[HSE06] monolayer 1T-PtSe2 (free-standing) containing CO_Se (remark: depends on the cell's size; a hybrid suits the metal reservoir poorly; a lower bound, as the guest's own compounds aren't counted; not checked against measurements): formation energy in the neutral charge state in the Pt-rich limit, with C referenced to graphite and O to gas-phase O2 = -0.05 eV, formation energy in the neutral charge state in the Se-rich limit, with C referenced to graphite and O to gas-phase O2 = 0.73 eV
[rev-vdW-DF2] 2H-MoTe2 (monolayer, free-standing), defect: CH2_Te (remark: not checked against measurements): formation energy when neutral (from graphite, H2 gas and solid Te) = 1.49 eV
[rev-vdW-DF2] F_Se point defect in unsupported puckered 2D GeSe (remark: a lower bound, as the guest's own compounds aren't counted; not checked against measurements): E^f(q = 0) at the Ge-rich limit, F chemical potential set by gaseous F2 = -1.54 eV, E^f(q = 0) at the Se-rich limit, F chemical potential set by gaseous F2 = -1.25 eV
[rev-vdW-DF2] Mo on W's site in free-standing monolayer WS2 (2H) under 2% biaxial tension (remark: not checked against measurements): neutral-defect formation energy versus bcc Mo and bcc W = -0.21 eV
[HSE06] free-standing monolayer 2H-MoSe2 with C replacing Se next to a vacancy of Se in the opposite Se plane (remark: not checked against measurements): formation energy when neutral (from graphite and solid Se) = 4.95 eV
[r2SCAN+rVV10] F_ad on free-standing ML 2H-WSe2 at 4% tensile biaxial strain (remark: not checked against measurements): formation enthalpy of the neutral defect with respect to F2(g) = -0.72 eV
[HSE06] F on Sb's site in free-standing monolayer antimonene (buckled honeycomb) (remark: depends on the cell's size; the same atoms are lower as another defect; not checked against measurements): formation energy for charge state q = 0, with μ_Sb from solid Sb and the other species referenced to F2 gas = -1.49 eV, neutral-defect formation energy (μ_Sb from the host monolayer, other species from elemental references) = -1.43 eV
[r2SCAN+rVV10] Si atom adsorbed on the surface of a freestanding 1T-HfS2 monolayer (remark: depends on the cell's size; not checked against measurements): formation energy when neutral (from diamond-structure Si) = 2.46 eV
[r2SCAN+rVV10] Nb on Pd's site in free-standing monolayer PdSe2 (pentagonal) (remark: a lower bound, as the guest's own compounds aren't counted; not checked against measurements): energy of formation when neutral, selenium-rich, taking niobium from its bcc crystal = -0.23 eV, energy of formation when neutral, palladium-rich, taking niobium from its bcc crystal = 0.27 eV
[r2SCAN+rVV10] W substituting for Mo in an isolated 2H-MoS2 monolayer biaxially stretched by 4% (remark: a lower bound, as the guest's own compounds aren't counted; not checked against measurements): energy of formation when neutral, molybdenum-rich, taking tungsten from its bcc crystal = 0.21 eV, energy of formation when neutral, sulfur-rich, taking tungsten from its bcc crystal = -2.42 eV
[rev-vdW-DF2] free-standing 1T-SnS2 monolayer with Nb at the Sn site (remark: a lower bound, as the guest's own compounds aren't counted; not checked against measurements): energy of formation when neutral, tin-rich, taking niobium from its bcc crystal = -1.17 eV, energy of formation when neutral, sulfur-rich, taking niobium from its bcc crystal = -2.27 eV
[HSE06] Si on Se's site in free-standing monolayer 1T-ZrSe2 (remark: depends on the cell's size; not checked against measurements): formation energy when neutral (from diamond-structure Si and solid Se) = 4.38 eV